Simulation summary

magnesium oxide, Mg vacancy defect, charge +2, spin 2, about D4h symmetry, nucleus: Mg with 6 O at 2.06 to 2.11 Å, 4.74 Å from the atom with the most spin, mean of 2 alike by HSE06 hybrid DFT (remark: HSE06, which gave the structure, may spread the hole too far) → e²qQ/h for ²⁵Mg -1.39 MHz, electric field gradient asymmetry parameter 0.00, atomic spin population (Voronoi partitioning) 0.002 electrons, integrated s spin density inside the atomic PAW sphere -0.001 electrons, d-projected spin magnetization within the atom's PAW sphere 0.001 electrons
quartz (silica) in P3_221, defect pair of a P atom occupying a Si lattice site and a Mg atom occupying a Si lattice site, charge 0, spin 1/2, about C1 symmetry, nucleus: Mg with 4 O at 1.83 to 1.99 Å, part of the defect, 1.99 Å from the atom with the most spin by r²SCAN on HSE06 geometries (remark: HSE06, which gave the structure, may spread the hole too far) → e²qQ/h for ²⁵Mg -14.8 MHz, atomic spin population (Voronoi partitioning) -0.009 electrons